{"formula": "gas-phase ion-pair formation e⁻ + Pt(CO)3(NMe3) → Pt(CO)3⁻ + NMe3⁺ + e⁻", "xc": "B2GP-PLYP-D3(BJ)//ωB97X-D3(BJ)", "remark": "not checked against measurements", "thermochemical onset at 0 K [eV]": 6.93}
{"formula": "aminated monoclinic HfO2(001) (bridging NH2: 3.8 nm⁻², bridging OH: 3.8 nm⁻²)", "case": "surface Hf atom (bonded to 6 O, and to O of the adsorbate; 1.6 Å below the adsorbate-free surface's top heavy atom) beside reacted CoCp(CO)2 (turned into C7H7CoNO2 (with NH2 from the slab, on Hf)), θ = 0.95 nm⁻²", "xc": "r2SCAN ΔSCF on r2SCAN+rVV10 geometries", "remark": "its lab check passed, but had no case like this; the surface is metastable, as it has a lower form; other products may be lower; less sure for a transition metal in a compound", "Hf 4f7/2 XPS shift due to initial-state effects, measured from the substrate's own peak [eV]": -0.03}
{"formula": "shorted metal-ferroelectric-metal structure of Pca2_1 Hf0.5Zr0.5O2(001) with Ti-terminated TiN(111) as top and bottom electrodes", "case": "8 cation planes, ordered alloy model, TiN in the rock-salt structure strained to fit the film, abrupt interfaces with a single polar domain, P counted from cubic fluorite, top-interface first electrode plane with its metal swapped for Ta, polarized toward the top interface", "xc": "spin-polarized r2SCAN+rVV10 on geometries relaxed without spin", "remark": "the same calculation in HSE06 missed its lab check", "EC − EF at the interface that the polarisation points away from [eV]": 0.92, "electron injection barrier at the electrode to which the polarization points [eV]": 1.32, "hole barrier height for polarization directed away from the interface [eV]": 3.70, "hole SBH at the interface on the head side of the polarization vector [eV]": 3.29}
{"formula": "Si:Be (Fd-3m, [Be] = 7.7×10²⁰ cm⁻³, 1.56% of Si sites)", "case": "periodically repeated neutral dopants, lattice constants fixed at the undoped r2SCAN values, no SOC", "xc": "LAK on r2SCAN geometries", "remark": "not checked against measurements", "distance of EF below the VB edge [eV]": 0.337, "depth of EF below the CB edge [eV]": 1.350}
{"formula": "amorphous InZnO_x (In/Zn = 1/5)", "case": "Zn atom (neighbours O at 1.95, 1.98 and 1.99 Å; H at 1.61 Å; nearest metal Zn at 2.82 Å; 1.61 Å from the defect) at interstitial H (charge -1; as H on metal; nearest metals Zn at 1.6 Å, Zn at 1.7 Å, Zn at 2.4 Å, Zn at 2.5 Å and In at 3.1 Å)", "xc": "HSE06 ΔSCF on r2SCAN geometries", "remark": "not checked against measurements; a learned potential made the glass; usually not the lowest form at this charge; without the cell's charged background, about 0.2 eV higher per unit of positive charge", "core-electron binding energy shift ΔCEBE of Zn 2p from the Zn mean in the defect-free film [eV]": -0.08}
{"formula": "gaseous OtBu", "case": "name: tert-butoxyl radical", "xc": "binary-encounter-Bethe (BEB) theory on G0W0 levels//ωB97X-D3(BJ)", "remark": "not checked against measurements", "incident electron energy at maximum ionization cross section [eV]": 78}
{"formula": "orthorhombic RhSi", "sg": "Pnma", "case": "V_Si–I complex, I adjacent to 6 Rh and 4 Si, including the cost of creating the Si vacancy, relative to gas-phase I2 and pure silicon", "xc": "r2SCAN+rVV10 on rescaled r2SCAN geometries", "remark": "not checked against measurements", "solution energy without ZPE correction [eV]": 3.53, "heat of solution with the ZPE correction calculated in r2SCAN [eV]": 3.56}
{"formula": "borosilicate glass (BSG) with 4 B atoms per 15 Si atoms (Si30B8O72 cell)", "case": "one NH3 molecule", "xc": "transition-state theory on r2SCAN+rVV10", "remark": "not checked against measurements; the glass is a bond-switching model; may hold only below about 10^-2 Pa; uncertain by an order of magnitude or more; a real film may be far more permeable; in some cells a lower path may be missing", "log10 of the permeation coefficient in mol/(m·s·Pa) (low-pressure limit, 25 °C, median of 5 cells)": -26.6}
{"formula": "amorphous GaZnO_x (Ga/Zn = 1/2)", "case": "Zn atom (bonded to 4 O; 3.95 Å from the defect) at an O vacancy holding two H (charge 0; as two H on metals; the missing O was bonded to 1 Ga and 3 Zn; nearest metals Zn at 2.0 Å, Ga at 2.2 Å, Zn at 2.3 Å, Zn at 2.3 Å and Ga at 3.3 Å)", "xc": "r2SCAN", "remark": "such values missed their lab check; a learned potential made the glass; the sign means little, as η is near 1", "QCC C_Q for Zn-67 [MHz]": -19.4, "EFG asymmetry parameter η": 0.97}
{"formula": "amorphous indium gallium zinc oxide with an atomic ratio of In:Ga:Zn = 1:4:1", "case": "O atom (bonded to 1 In and 2 Ga; 2.62 Å from the defect) at interstitial H (charge +1; as a hydroxyl; nearest metals Ga at 2.5 Å, Ga at 2.5 Å, Ga at 2.8 Å, Ga at 2.8 Å and In at 3.0 Å)", "xc": "LAK on r2SCAN geometries", "remark": "such values missed their lab check; a learned potential made the glass", "¹⁷O NMR quadrupolar coupling parameter C_Q [MHz]": 4.95}
{"formula": "gas-phase protolysis Ni(EtCp)2 + HI → Ni(EtCp)I + EtCpH", "case": "EtCpH: 1-ethylcyclopentadiene", "xc": "transition-state theory with Eckart tunneling on ωB97M-V//ωB97X-D3(BJ)", "remark": "this method missed its lab check on rates", "log10 of the reaction efficiency k/k_coll at 100 °C in the high-pressure limit": -12.3, "log10 of the reaction efficiency k/k_coll at 200 °C in the high-pressure limit": -10.7, "log10 of the reaction efficiency k/k_coll at 300 °C in the high-pressure limit": -9.7, "log10 of the reaction efficiency k/k_coll at 400 °C in the high-pressure limit": -8.9}
{"formula": "amorphous In2O3", "case": "In atom (with a share of the trapped electrons; neighbours O at 2.15, 2.23, 2.26, 2.29 and 2.33 Å; nearest metal In at 3.05 Å; 2.22 Å from the defect) at an O vacancy holding one H (charge -1; as H on metal; the missing O was bonded to 4 In; nearest metals In at 1.9 Å, In at 2.2 Å, In at 2.4 Å, In at 2.4 Å and In at 3.4 Å)", "xc": "r2SCAN", "remark": "a learned potential made the glass; it may ionize in a larger cell; metals trap two of the electrons, and in HSE06 such forms are almost never as stable as charge +1; includes a lasting rearrangement of the glass", "s-electron gain inside the atomic sphere vs. the same atom with no defect": 0.09}
{"formula": "near-interface Si dangling bond with one Ge and two Si back-bonds at SiO2-covered Si0.75Ge0.25(110) strained to Si", "case": "0.8 Å into the Si0.75Ge0.25 from interface 2, total charge 0, reaction: Si• + H2O → Si-OH + H", "xc": "r2SCAN+rVV10", "remark": "one path at one site in one model; the bonds that change differ from those named; the released atom ends up bonded, not free; not checked against measurements", "transition-state energy relative to the isolated neutral dangling bond and gas-phase H2O [eV]": 0.67, "final-state energy on the reaction path, measured from the unreacted neutral dangling bond and isolated H2O [eV]": 0.23}
{"formula": "amorphous In-Ga-Zn oxide (In:Ga:Zn = 2:3:1)", "case": "In atom (bonded to 4 O and 1 H; to 6 O without the defect; 2.26 Å from the defect) at an O vacancy holding two H (charge +2; as one H on metal and a hydroxyl; the missing O was bonded to 2 In and 2 Ga; nearest metals Ga at 1.9 Å, Ga at 2.4 Å, In at 2.5 Å, In at 3.0 Å and In at 3.4 Å)", "xc": "LAK on r2SCAN geometries", "remark": "such values missed their lab check, which had only other elements; a learned potential made the glass", "¹¹⁵In quadrupole coupling C_Q (eQV_zz/h) [MHz]": -134}
{"formula": "cristobalite-like GeSe2", "sg": "I-42d", "case": "Mn(Ge) center", "xc": "HSE06", "remark": "a further charge may be stable; this method missed its lab check", "most positive stable charge [e]": 0.00, "q_min (lowest stable charge state) [e]": -2}
{"formula": "Ruddlesden-Popper Sr5Ti4O13 with Sr-site Ca substitution (x = 4/2 per formula unit)", "case": "minimum-energy arrangement found, unstressed, space group C2221, Ruddlesden-Popper parent axes a ≤ b", "xc": "PBEsol", "remark": "not checked against measurements", "a-axis lattice constant [Å]": 3.887, "b-axis length [Å]": 3.887, "c-axis lattice constant [Å]": 34.725, "formula unit volume Vfu [Å^3]": 262.26, "mean octahedron–anion–octahedron bond angle [degrees]": 170.5, "max. cell-angle deviation from 90° [degrees]": 0.2}
{"formula": "hexagonal HfB2", "sg": "P6/mmm", "case": "F interstitial migration, at the highest-energy saddle point for 3D diffusion, F coordinated by 2 B", "xc": "r2SCAN", "nearest F–B separation [Å]": 1.48, "F offset from the nearest ideal B position [Å]": 1.02, "fluorine hopping distance [Å]": 3.48}
{"formula": "O vacancy in the vicinity of the a-SiO2/a-La2O3 interface", "case": "a-SiO2 side, 0.1 Å from interface 2, local coordination 2 La + 1 Si", "xc": "HISS", "remark": "one site in one model; a metastable level in HSE06; a nearby site is lower; a lower state of another sort isn't counted; includes a wider rearrangement of the stack; not converged with the cell's size; the same calculation in HSE06 missed its lab check", "thermodynamic charge-state transition energy (+2/+1) measured from the valence band top of amorphous La2O3 [eV]": 4.23}
{"formula": "cubic Al", "sg": "Fm-3m", "case": "Al-site Os impurity at the 60° dislocation (b = 1/2⟨110⟩), dislocation with b = 1/2⟨110⟩ lying along ⟨110⟩ in the (111) slip plane, defect–image distance 8.5 Å along the line", "xc": "RPBE on PBEsol geometries", "remark": "the same calculation in r2SCAN missed its lab check", "segregation energy to the dislocation, sign chosen so that positive means attraction [eV]": 0.27}
{"formula": "oxygen-vacancy–nitrogen complex near the interface of a-Al2O3-capped β-Ga2O3(-201)", "case": "within non-crystalline Al2O3, 0.7 Å from interface no. 2", "xc": "r2SCAN", "remark": "one site in one model; shallow levels aren't counted; includes a wider rearrangement of the stack; a more oxidized form may be more stable", "favored defect charge state with the Fermi level at EV of β-Ga2O3 [e]": 5, "most stable charge state q with Fermi level at the conduction-band minimum of β-Ga2O3 [e]": -1}
{"formula": "hydroxylated α-cristobalite SiO2(101) (single silanols, 4.9 OH/nm²)", "case": "band of the Si-O stretch of OH bonded to Mg and Si (3 modes per cell) at the reacting site after the step Mg-O-H* + HfCl4 → Mg-O-HfCl3* + HCl (earlier: MgCp2 binds at O-H and loses Cp as CpH, then H2O replaces the grafted group's Cp with OH, releasing CpH), 1.6 nm² surface cell", "xc": "PBEsol", "remark": "such values missed their lab check in r2SCAN+rVV10; the product may have lower forms", "harmonic band position averaged over modes with intensities as weights [cm⁻¹]": 881}
{"formula": "initially bare tetragonal SrTiO3(001), SrO-ended, after adsorbing 2.5 HBr per nm²", "case": "reaction HBr(g) → HBr(surface, split or whole), 1.21 nm² cell", "xc": "RPA@PBEsol//r2SCAN+rVV10", "remark": "not checked against measurements", "mean ΔE_rxn from zero up to this coverage [eV]": -2.42}
{"formula": "hydroxylated m-ZrO2(-111) slab with 4.5 bridge-bonded OH per nm² of surface", "case": "Zr atom (in C3H9NOZr; bonded to N and O, and to 3 O of the surface) of the adsorbed product of the step (O)2Zr(NEtMe)2* + H2O → (O)2Zr(NEtMe)(OH)* + HNEtMe (earlier: Zr(NEtMe)4 binds at O-H and loses NEtMe as HNEtMe, then the grafted group loses NEtMe as HNEtMe to another O-H), θ = 0.75 nm⁻²", "xc": "r2SCAN+rVV10", "remark": "the product may have lower forms", "d(Zr–N) [Å]": 2.05, "d(Zr–O) [Å]": 2.26, "distance from Zr to the nearest surface O atom [Å]": 1.90, "longest adsorbate–surface Zr–O bond [Å]": 2.30, "perpendicular height above the outermost heavy atom of the adsorbate-free substrate [Å]": 1.0}
{"formula": "β-Ga2O3", "case": "Sr(Ga) center, direction-averaged, octahedral Ga position, defect charge -1, N_defect = 1 x 10^20 cm^-3, carrier scattering of phonons omitted", "xc": "HSE06 (partly with r2SCAN force constants) + T-matrix and Boltzmann transport", "remark": "the same calculation in r2SCAN missed its lab check on dopants that give free carriers", "lattice thermal conductivity at 300 K with defect scattering from the mass difference only [W m⁻¹ K⁻¹]": 16.1}